Calculated properties

According to vdW-DF3-opt2, Zr₃Sn₃Ta₂N₂ in #69 has a density of states within about 0.2 eV of the Fermi energy of 0.575 states/eV per atom. According to BLYP, GeBi2Se2Te2 in R-3m (at 6 GPa) (remark: doubtful) has a density of states within about 0.2 eV of the Fermi energy of 0.413 states/eV per atom. At the rVV10 level, CuOF in #12 shows a density of states within about 0.2 eV of the Fermi energy of 0.450 states/eV per atom, a spin polarisation in the vicinity of the Fermi level of -10.24 % and a max. atomic spin moment m_s of 0.368 μB. At the DFT-HSE06 level, NbTiMoS₆ in #156 shows a density of states within about 0.2 eV of the Fermi energy of 0.265 states/eV per atom. At the DFT-HSE06 level, CuPtNi₂Al₂ in #38 (uniaxially strained by +0.8% along [001]) shows a density of states within about 0.2 eV of the Fermi energy of 0.296 states/eV per atom, an energy relative to the unstrained structure of 0.343 meV/atom and a uniaxial tensile stress (negative in compression) of 1.050 GPa. According to mBEEF, TiNi₄Si₅ in #123 has a density of states within about 0.2 eV of the Fermi energy of 0.343 states/eV per atom. According to DFT-r2SCAN, Co₂CuIn₂ in #139 (uniaxially strained by +1.2% along [100]) has a density of states within about 0.2 eV of the Fermi energy of 0.638 states/eV per atom, a spin polarisation in the vicinity of the Fermi level of -66.64 % and a max. atomic spin moment m_s of 1.768 μB. According to AM05, MnIr₂Sn in #225 (lattice parameters set to MnIr₂Ga values) has a density of states within about 0.2 eV of the Fermi energy of 0.616 states/eV per atom, a Fermi-surface average of v_F of 3.169 10⁵ m/s, a spin polarisation in the vicinity of the Fermi level of -16.27 % and a max. atomic spin moment m_s of 3.526 μB.